Computed values

Compound & Symmetry & Functional & Density [g/cm³] & Energy above competing phases [meV/atom] & Cohesive energy [eV/atom] \\
\hline
KInCr2O8 & R-3 & DFT (r2SCAN) & 3.73 & -43 & 4.67 \\